{"compound": "metal-ferroelectric-metal stack of (001)-oriented P4mm BaTiO3 and Pt(001) electrodes at zero bias", "system": "thickness 17 cation planes, BaO termination, fcc Pt electrodes matched to the film, ideal abrupt single-domain, top-interface outermost cation layer fully replaced by Ca, P away from the top interface, planes counted from the top interface (the one P points away from)", "method": "r2SCAN+rVV10", "remark": "not checked against measurements", "electronic density of states D(EF) in cation layer 7 [per eV per cation]": 9.3e-07, "electronic density of states D(EF) in cation layer 8 [per eV per cation]": 9.6e-06, "electronic density of states D(EF) in cation layer 9 [per eV per cation]": 6.5e-08, "electronic density of states D(EF) in cation layer 10 [per eV per cation]": 2.6e-06, "electronic density of states D(EF) in cation layer 11 [per eV per cation]": 4.1e-08, "electronic density of states D(EF) in cation layer 12 [per eV per cation]": 2.3e-05}
{"compound": "metal-ferroelectric-metal stack of (001)-oriented P4mm KNbO3 and Pt(001) electrodes at zero bias", "system": "N = 16 cation planes, bottom termination NbO2, top termination KO, fcc Pt electrodes strained into registry with the film, abrupt monodomain model, P up obtained spontaneously from P down, counting from the bottom interface", "method": "r2SCAN+rVV10", "remark": "not checked against measurements", "electronic density of states D(EF) in cation layer 7 [per eV per cation]": 7.9e-05, "electronic density of states D(EF) in cation layer 8 [per eV per cation]": 9.7e-07, "electronic density of states D(EF) in cation layer 9 [per eV per cation]": 4.5e-05, "electronic density of states D(EF) in cation layer 10 [per eV per cation]": 8.6e-07, "electronic density of states D(EF) in cation layer 11 [per eV per cation]": 0.00036, "electronic density of states D(EF) in cation layer 12 [per eV per cation]": 6.9e-06}
{"compound": "short-circuited Rh/o-Hf0.5Zr0.5O2/Rh heterostructure (polar Pca2_1 phase, all layers (111)-oriented)", "system": "10-cation-layer ordered-alloy film, fcc Rh coherently strained to it, single domain, atomically abrupt interfaces, cubic fluorite as the polarization reference, P pointing from layer 1 to the last layer", "method": "r2SCAN+rVV10", "remark": "not checked against measurements", "electronic density of states D(EF) in cation layer 7 [per eV per cation]": 9.5e-06, "electronic density of states D(EF) in cation layer 8 [per eV per cation]": 0.00020, "electronic density of states D(EF) in cation layer 9 [per eV per cation]": 0.0043, "electronic density of states D(EF) in cation layer 10 [per eV per cation]": 0.078}
{"compound": "(0001)-oriented wurtzite-type Ga0.67Sc0.33N between Ti-terminated TiB2(0001) electrodes at zero bias", "system": "8 cation planes thick, ordered alloy with zigzag chains of the rarer cation, AlB2-type TiB2 strained to fit the film, single domain, planes counted from the interface that the polarization points away from", "method": "r2SCAN+rVV10", "remark": "not checked against measurements; the electrode is strained by up to 5.3%; an interface reacted", "electronic density of states D(EF) in cation layer 7 [per eV per cation]": 0.035, "electronic density of states D(EF) in cation layer 8 [per eV per cation]": 0.069}
{"compound": "short-circuited Mo(110)/Hf0.5Zr0.5O2(001)/Mo(110) capacitor with a polar Pca2_1 film", "system": "8 cation layers thick, ordered cation sublattice, bcc Mo matched to the film's in-plane cell, single-domain model with abrupt interfaces, polarization taken relative to cubic fluorite, polarization pointing upward, one added H between cation layers 1 and 2 from the bottom, 1 H per 79 Å², neutral supercell, layer indices from the interface at the tail of P", "method": "r2SCAN+rVV10", "remark": "not checked against measurements", "electronic density of states D(EF) in cation layer 7 [per eV per cation]": 0.0085, "electronic density of states D(EF) in cation layer 8 [per eV per cation]": 0.16}
{"compound": "shorted capacitor of wurtzite Al0.67Sc0.33N (0001) on Mo(110) and under Ru(0001)", "system": "8 cation planes thick, ordered alloy with zigzag chains of the rarer cation, bcc Mo and hcp Ru strained to fit the film, abrupt single-domain model, polarized toward the top interface, planes counted from the interface that the polarization points away from", "method": "r2SCAN+rVV10", "remark": "not checked against measurements", "electronic density of states D(EF) in cation layer 7 [per eV per cation]": 0.012, "electronic density of states D(EF) in cation layer 8 [per eV per cation]": 0.056}
{"compound": "parallel-plate capacitor of wurtzite-type Al0.67Sc0.33N(0001) with both Mo(110) plates grounded", "system": "8 cation planes thick, ordered alloy with zigzag chains of the rarer cation, bcc Mo strained to fit the film, abrupt single-domain model, polarized from bottom to top, with one N vacancy in the outermost layer at the top interface, one per 83 Å², neutral cell, planes counted from the interface that the polarization points away from", "method": "r2SCAN+rVV10", "remark": "not checked against measurements", "electronic density of states D(EF) in cation layer 7 [per eV per cation]": 0.017, "electronic density of states D(EF) in cation layer 8 [per eV per cation]": 0.077}
{"compound": "polar o-phase (Pca21) Hf0.5Zr0.5O2 (001) layer between two grounded Si-terminated CoSi2 (001) contacts", "system": "8 cation planes thick, ordered alloy, fluorite-type CoSi2 strained to fit the film, abrupt single-domain model, polarization counted from cubic fluorite, with 1/2 H added for each outermost cation at its top interface, polarized away from the top interface, planes counted from the interface that the polarization points away from", "method": "r2SCAN+rVV10", "remark": "not checked against measurements; the electrode is strained by up to 5.1%", "electronic density of states D(EF) in cation layer 7 [per eV per cation]": 0.0056, "electronic density of states D(EF) in cation layer 8 [per eV per cation]": 0.17}
{"compound": "(0001)-oriented wurtzite-type Zn0.67Mg0.33O between Zr-terminated ZrB2(0001) electrodes at zero bias", "system": "8 cation planes thick, ordered alloy with zigzag chains of the rarer cation, AlB2-type ZrB2 strained to fit the film, single domain, planes counted from the interface that the polarization points away from", "method": "r2SCAN+rVV10", "remark": "not checked against measurements; an interface reacted", "electronic density of states D(EF) in cation layer 7 [per eV per cation]": 0.0075, "electronic density of states D(EF) in cation layer 8 [per eV per cation]": 0.017}
{"compound": "short-circuited W(110)/Hf0.5Zr0.5O2(001)/W(110) capacitor with a polar Pca2_1 film", "system": "8 cation planes thick, ordered alloy, bcc W strained to fit the film, abrupt single-domain model, polarization counted from cubic fluorite, with Mo in place of all the outermost cations and 1 O added for each outermost cation at its top interface, polarized toward the top interface, planes counted from the interface that the polarization points away from", "method": "r2SCAN+rVV10", "remark": "not checked against measurements", "electronic density of states D(EF) in cation layer 7 [per eV per cation]": 0.031, "electronic density of states D(EF) in cation layer 8 [per eV per cation]": 1.1}